Computed values

With ωB97M-V/C-PCM//B3LYP-D4, we obtain for the aqueous cleavage of the Ge-O bond of Ge(OH)3-OSiH3 (a cluster model of SiGe's oxide) by HO2⁻ (keeping its O-O bond) (3 further explicit waters, etchant at 1 mol/L, associative path) (remark: this method missed its lab check) a Gibbs energy of the reactant complex relative to the separated reactants (25 °C) of -16.1 kJ/mol, a Gibbs energy of the first transition state relative to the separated reactants (Ge-O forms, 25 °C) of 0.2 kJ/mol, a Gibbs energy of the intermediate relative to the separated reactants (adduct, 25 °C) of -37.0 kJ/mol, a Gibbs energy of the second transition state relative to the separated reactants (Ge-O breaks, 25 °C) of 12.4 kJ/mol and a Gibbs energy of the product complex relative to the separated reactants (25 °C) of -12.0 kJ/mol.
With ωB97M-V/SMD//B3LYP-D4 with no outer waters, we obtain for [Au(SO3)(H2O)]- in aqueous media (linear, singlet, ligand bound by 1 S; ligand, in any protonation state: sulfite) an intrinsic atomic orbital charge on Au of 0.25 e, an intrinsic atomic orbital charge on the SO3 ligand of -1.38 e, an intrinsic atomic orbital charge on the water ligand of 0.13 e and an intrinsic atomic orbital charge on the most positive H of 0.447 e.
With r²SCAN+rVV10, we obtain for (Ca, Ti) co-doped layered hexagonal GaN with 16.7% Ca and 16.7% Ti on the cation sites, layers held flat (stress-free, one quasi-random Ga32Ca8Ti8N48 cell) a mean Bader charge of Ga of 1.66 e, a mean Bader charge of Ca of 1.43 e, a mean Bader charge of Ti of 2.05 e and a mean Bader charge of N of -1.69 e.
With DFT-PBEsol, we obtain for h-BN-like bulk GaN (layers kept flat) with 41.7 cat.% Sc filling consecutive basal planes one at a time (stress-free, Ga28Sc20N48 cell) a lattice constant a of 3.527 Å and a lattice constant c of 4.406 Å.
Calculations on polar orthorhombic (Pca21) ZrO2 with Ce on 6.25% of the cation sites ((001) film at -1% biaxial strain, one quasi-random Zr30Ce2O64 cell, uniform polarization reversal through the tetragonal structure) with r²SCAN+rVV10 yield a volume per cation site (at the transition state) of 33.97 Å³ and a theoretical band gap (at the transition state) of 2.61 eV.
Calculations on the removal of one surface atom as AlCl2(g) on Al(100) slab, initially bare, with Cl surface coverage of 18.9 atoms per square nanometre (1.27 nm² cell) with RPBE//r²SCAN+rVV10 (remark: not checked against measurements; a rebuilt layer, which a real surface needn't reach; an upper bound) yield a removal energy (at the easiest site found, with any ligands taken from the surface) of 0.25 eV.
With DD-r²SCAN, we obtain for C on As's site next to a vacancy of As in zinc-blende AlAs in F-43m (in its lowest form at each charge) (remark: the pair may not be bound; not checked against measurements) a relaxation volume (charge -2, Fermi level at the valence band top) of -48.4 Å³, a relaxation volume (charge -2, Fermi level at the conduction band bottom) of -42.6 Å³, a slope of the formation energy with tensile biaxial strain in the (001) plane (charge -2, Fermi level at the valence band top, minimum over orientations) of 143 meV/%, a slope of the formation energy with tensile biaxial strain in the (001) plane (charge -2, Fermi level at the valence band top, maximum over orientations) of 434 meV/%, a slope of the formation energy with tensile strain under uniaxial stress along [110] (charge -2, Fermi level at the valence band top, minimum over orientations) of 62 meV/% and a slope of the formation energy with tensile strain under uniaxial stress along [110] (charge -2, Fermi level at the valence band top, maximum over orientations) of 218 meV/%.
With r²SCAN+rVV10, we obtain for the band of the Si-Si stretch of SiH bonded to two Cl and Si (mixed with the motion of the slab's own bonds; symmetric Si-Cl stretch of Cl bonded to Si; one mode per cell) at the reacting site after the step SiH2Cl2(g) → SiHCl2* + H* (at the two atoms of one dimer (bare Si and bare Si)) on clean 2×1-reconstructed Si(001) surface (2.4 nm² cell) (remark: the product may have lower forms) a harmonic wavenumber of 450 cm-1.
With CCSD(T)//ωB97X-D3(BJ), we obtain for gas-phase ligand exchange between SiCl(CH3)3 and BH3 to form SiH(CH3)3 and BH2Cl (remark: not checked against measurements) an activation enthalpy at 298 K (from separated reactants, singlet path) of 57.6 kJ/mol.
With a mean-field microkinetic model on RPBE//rev-vdW-DF2 (worse than guessing on published processes), we obtain for Ru deposition on an Ru(10-15) substrate by thermal ALD with sequential exposures to RuO4 and then N2H4 (doses: 10 Pa for 2 s then 100 Pa for 10 s, with 5 s purges) (remark: this model missed its lab check; every site acts as a step edge in the model) a lowest temperature of the ALD window (scanned from 50 to 400 °C) of 125 °C.
With HSE06 on r²SCAN geometries, we obtain for W-doped SnO2 (P42/mnm, 6.25% of Sn sites substituted, 1.7×10²¹ cm⁻³) (periodic array of neutral dopants, at the undoped r2SCAN lattice, no spin-orbit coupling) (remark: not checked against measurements; dopant states pin the Fermi level, so the carrier count is an estimate) a Fermi level above the conduction band edge (undoped host with as many electrons in rigid bands) of 0.676 eV and a density of states at the Fermi level (undoped host with as many electrons in rigid bands) of 8.8e+20 per eV per cm³.
With HSE06 ΔSCF, we obtain for a Si atom (bonded to 4 Si at 2.32 to 2.38 Å; 2.5 Å from the defect's centre; 1.4 Å into the Si from the interface) at an O vacancy with added H (charge -1; 1.1 Å into the Si from the interface) in a stack of SiO2/Si(001) (model 2) (remark: atoms' shifts narrowly missed their lab check; one small model of the interface; the passivant doesn't stay bonded at the defect; the frozen core made Si's shifts 12% too large in test molecules) a core-level Si 2p binding-energy shift (relative to the same atom without the defect) of -1.22 eV.
Calculations on diffusion of the Ti self-interstitial along the coincidence interface of C54 TiSi2(001) with Si-terminated 3C-SiC(111) (matched at 3:7 surface cells, rotated by 10.7°, SiC strained by 1.6% and 1%, with a the shortest axis and c the longest) with RPBE (remark: the same calculation in r2SCAN missed its lab check; an idealized interface; may depend on the cell's width; the defect's lowest form includes an antisite, and might come apart; a path might leave an antisite behind; not relaxed in its magnetic state) yield a migration barrier (along [110]) of 2.23 eV, a migration barrier (in the plane, perpendicular to [110]) of 2.23 eV, a migration barrier in the easiest direction minus the bulk's of 1.28 eV and a migration barrier in the easiest direction minus the bulk's, plus the segregation energy of -0.85 eV.
Calculations on F on N's site in wurtzite GaN in P63mc (charge +2, atom: N with 4 Ga at 1.89 to 1.97 Å, 3.2 Å from the defect) with HSE06 ΔSCF on r²SCAN geometries (remark: such values missed their lab check) yield a core-level N 1s binding-energy shift (relative to the perfect crystal) of 0.98 eV.
Calculations on a Zn atom (neighbours O at 1.90, 1.92, 2.00 and 2.23 Å; H at 1.76 Å; nearest metal Zn at 2.82 Å; 1.76 Å from the defect) at interstitial H (charge 0; as H on metal; nearest metals Zn at 1.7 Å, Zn at 1.8 Å, Ga at 2.9 Å, Ga at 3.0 Å and In at 3.1 Å) in amorphous mixed oxide of indium, gallium and zinc in the atomic proportions 1:4:1 with HSE06 on r²SCAN geometries (remark: a learned potential made the glass; the structure isn't a minimum in HSE06; this form is never the stable one in HSE06) yield a net s spin on the atom (in its PAW sphere) of -0.011 electrons, a net p spin on the atom (in its PAW sphere) of 0.012 electrons and a net d spin on the atom (in its PAW sphere) of 0.055 electrons.
With DFT-r2SCAN, we obtain for P21/c-phase Hf0.5Zr0.5O2 with an uncompensated oxygen-vacancy concentration of 3.12% of oxygen sites (clamped to the polar phase's (001) plane at +2% biaxial strain, in its own lowest orientation, one quasi-random Hf16Zr16O62 cell) (remark: not checked against measurements) a shortest edge of the pseudocubic cell of 5.141 Å, a middle edge of the pseudocubic cell of 5.154 Å and a longest edge of the pseudocubic cell of 5.366 Å.